According to PET-OMat-S (machine-learned potential), ordered PtGe0.5Si0.5 (space group No. 11) has a bulk modulus of 154 GPa. At the revPBE level, the (111) face of antifluorite Na2Te (t_film = 16.4 Å) (remark: doubtful: it includes the strain energy of another functional's geometry) shows a surface energy of 0.12 J/m². According to DFT-r2SCAN, ScGe2SbSe5 (space group P3m1) has a hole mass (harmonic mean over directions) of 0.458 m_e. According to HSE06@PBE, MgHgF4 (space group Cmmm) (under -0.8% of biaxial strain in the (100) plane ({110} on the underlying tetragonal axes)) has a theoretical widest gap near the Fermi level of 4.147 eV and a theoretical gap between filled and empty levels of 4.147 eV. At the HSE06@PBE level, the (110) face of B2 CsCl (t_film = 5.8 Å) shows an ionization energy of 6.46 eV. Experimentally, CsCl (Pm-3m) has an ionisation energy of 7.71 eV (photoelectric threshold). At the PET-OMat-S (machine-learned potential) level, AlGaAsSb (space group No. 156) shows a volume of 26.7 Å³ per atom. At the DFT-PBEsol level, a (110) film of In (about 13 Å thick, with Ag for the outermost In) shows a mean distance to the nearest neighbour of 2.876 Å, a height between the outermost atoms of 9.396 Å and a distance from a replaced site to the nearest atom of the rest of the film of 2.792 Å. At the DFT-PBEsol level, K2Na3Cl5 (space group I4/mmm) shows an elastic constant C33 of 49.50 GPa, an elastic constant C44 of 8.53 GPa, a Poisson's ratio (Hill average) of 0.264, a longitudinal speed of sound in a polycrystal of 4.216 km/s, a transverse speed of sound in a polycrystal of 2.388 km/s and an elastic Debye temperature of 267.8 K. At the DFT-r2SCAN level, an As atom occupying a C lattice site in Ag2Ba2CS (space group No. 187) (substitution level 1/4) (remark: doubtful) shows a density of states within about 0.4 eV of the Fermi level of 0.248 states/eV per atom. At the DFT-PBE level, LuLaO3 (space group No. 11) shows a theoretical band gap of 3.95 eV. In the lab, LuLaO3 (perovskite, Pnma) shows an optical gap of 5.6 eV. At the rev-vdW-DF2 level, TaWS4 (space group No. 187) shows a density of states within about 0.4 eV of the Fermi level of 0.336 states/eV per atom. At the DFT-HSE06 level, double perovskite OsCaBa2O6 shows a largest spin moment on one atom of 1.500 μB.